Calculated properties

Within transition-state theory on rev-vdW-DF2//r2SCAN+rVV10, the ligand transfer O* + TiF4 → O-TiF3* + F*, which hands F to a top Al atom (originally bonded to 3 O) on bare amorphous Al2O3 (1.11 nm² cell) (remark: not checked against measurements; a higher saddle may lie on the way; one patch of a glass that a learned potential made) is found to have a log10(k/s⁻¹) from the adsorbed state at 150 °C of 6.5, a log10(k/s⁻¹) from the adsorbed state at 250 °C of 7.6 and a log10(k/s⁻¹) from the adsorbed state at 350 °C of 8.4.
Cr solute at the Σ3 (111)[1$\bar{1}$0] STGB in fcc Cu (Cu substitutional site, 2.1 Å off the boundary plane, 1 solute/0.66 nm²) was studied in DFT-r2SCAN (remark: this method missed its lab check), where its energy of the segregated solute minus that of the solute on a substitutional site in bulk Cu equals 0.03 eV.